{"compound": "amorphous InGaZnO4 of low density (5.24 g/cm³)", "system": "Zn atom (bonded to 4 O; to 5 O without the defect; 3.47 Å from the defect) at an O vacancy (charge +2; the missing O was bonded to 2 Ga and 2 Zn; nearest metals Zn at 1.8 Å, Zn at 2.5 Å, Ga at 2.5 Å, Ga at 2.6 Å and Zn at 3.5 Å)", "method": "HSE06 on r²SCAN geometries", "remark": "such values missed their lab check; a learned potential made the glass; includes a lasting rearrangement of the glass", "zinc-67 quadrupolar coupling C_Q [MHz]": 11.0}
{"compound": "a-InZnO (In:Zn = 1:3)", "system": "Zn atom (bonded to 4 O; 2.79 Å from the defect) at interstitial H (charge +1; as a hydroxyl; nearest metals Zn at 2.3 Å, Zn at 2.4 Å, Zn at 2.5 Å, Zn at 2.6 Å and Zn at 2.7 Å)", "method": "LAK on r²SCAN geometries", "remark": "such values missed their lab check; a learned potential made the glass", "zinc-67 quadrupolar coupling C_Q [MHz]": 15.1}